First-principles data

[PBEsol] Zn3SeTe2 (Pmm2, orthorhombic): electron effective mass = 0.09 m_e